{"formula": "SnCu₃Se₃S", "sg": "Cm, no. 8", "case": "119Sn Mössbauer parameters", "xc": "r²SCAN", "Sn isomer shift relative to CaSnO₃ or SnO₂ [mm/s]": 1.88, "Sn quadrupole splitting [mm/s]": -0.10, "Vzz at the Sn nucleus [×10²¹ V/m²]": 1.17, "tin electric field gradient (EFG) asymmetry parameter": 0.17}
{"formula": "SnAl₂Ir₂RhY₃", "sg": "Amm2, no. 38", "case": "119Sn Mössbauer parameters", "xc": "r²SCAN", "Sn isomer shift relative to CaSnO₃ or SnO₂ [mm/s]": 1.68, "Sn quadrupole splitting [mm/s]": 0.43, "Vzz at the Sn nucleus [×10²¹ V/m²]": -5.11, "tin electric field gradient (EFG) asymmetry parameter": 0.14}
{"formula": "Y3CoAl3Sn2", "sg": "P-62m", "case": "119Sn Mössbauer spectrum", "xc": "r²SCAN", "Sn isomer shift relative to CaSnO₃ or SnO₂ [mm/s]": 1.78, "Sn quadrupole splitting [mm/s]": 1.27, "Vzz at the Sn nucleus [×10²¹ V/m²]": -15.3, "tin electric field gradient (EFG) asymmetry parameter": 0.00}
{"formula": "SnGaCuNiLa", "sg": "P4/nmm, no. 129", "case": "119Sn Mössbauer parameters", "xc": "r²SCAN", "Sn isomer shift relative to CaSnO₃ or SnO₂ [mm/s]": 1.75, "Sn quadrupole splitting [mm/s]": -0.24, "Vzz at the Sn nucleus [×10²¹ V/m²]": 2.88, "tin electric field gradient (EFG) asymmetry parameter": 0.00}
{"formula": "Sn₂Ru₂La₃", "sg": "Immm, no. 71", "case": "119Sn Mössbauer parameters", "xc": "r²SCAN", "Sn isomer shift relative to CaSnO₃ or SnO₂ [mm/s]": 1.84, "Sn quadrupole splitting [mm/s]": 0.51, "Vzz at the Sn nucleus [×10²¹ V/m²]": -5.79, "tin electric field gradient (EFG) asymmetry parameter": 0.64}
{"formula": "SnMg", "sg": "R3̄m, no. 166", "case": "119Sn Mössbauer parameters", "xc": "r²SCAN", "Sn isomer shift relative to CaSnO₃ or SnO₂ [mm/s]": 2.36, "Sn quadrupole splitting [mm/s]": 2.17, "Vzz at the Sn nucleus [×10²¹ V/m²]": -26.1, "tin electric field gradient (EFG) asymmetry parameter": 0.00}
{"formula": "SnIn₄Mg₃", "sg": "C2/m, no. 12", "case": "119Sn Mössbauer parameters", "xc": "r²SCAN", "Sn isomer shift relative to CaSnO₃ or SnO₂ [mm/s]": 2.49, "Sn quadrupole splitting [mm/s]": 1.68, "Vzz at the Sn nucleus [×10²¹ V/m²]": -18.3, "tin electric field gradient (EFG) asymmetry parameter": 0.84}
{"formula": "CaCuSn", "sg": "Pnma", "case": "119Sn Mössbauer spectrum", "xc": "r²SCAN", "Sn isomer shift relative to CaSnO₃ or SnO₂ [mm/s]": 1.84, "Sn quadrupole splitting [mm/s]": -1.04, "Vzz at the Sn nucleus [×10²¹ V/m²]": 12.5, "tin electric field gradient (EFG) asymmetry parameter": 0.11}
{"formula": "cotunnite-type SnCl₂", "sg": "Pnma, no. 62", "case": "119Sn Mössbauer parameters", "xc": "r2SCAN+rVV10", "Sn isomer shift relative to CaSnO₃ or SnO₂ [mm/s]": 4.12, "Sn quadrupole splitting [mm/s]": 0.72, "Vzz at the Sn nucleus [×10²¹ V/m²]": -8.09, "tin electric field gradient (EFG) asymmetry parameter": 0.67}
{"formula": "SnCa₅Se₆", "sg": "C2/m, no. 12", "case": "119Sn Mössbauer parameters", "xc": "r2SCAN+rVV10", "Sn isomer shift relative to CaSnO₃ or SnO₂ [mm/s]": 4.04, "Sn quadrupole splitting [mm/s]": -0.03, "Vzz at the Sn nucleus [×10²¹ V/m²]": 0.34, "tin electric field gradient (EFG) asymmetry parameter": 0.13}
{"formula": "SnAg₅", "sg": "C2, no. 5", "case": "119Sn Mössbauer parameters", "xc": "r²SCAN", "Sn isomer shift relative to CaSnO₃ or SnO₂ [mm/s]": 2.05, "Sn quadrupole splitting [mm/s]": 0.13, "Vzz at the Sn nucleus [×10²¹ V/m²]": -1.51, "tin electric field gradient (EFG) asymmetry parameter": 0.19}
{"formula": "SnBa₂F₈", "sg": "C2/m, no. 12", "case": "119Sn Mössbauer parameters", "xc": "r²SCAN", "Sn isomer shift relative to CaSnO₃ or SnO₂ [mm/s]": -0.29, "Sn quadrupole splitting [mm/s]": 0.63, "Vzz at the Sn nucleus [×10²¹ V/m²]": -7.37, "tin electric field gradient (EFG) asymmetry parameter": 0.44}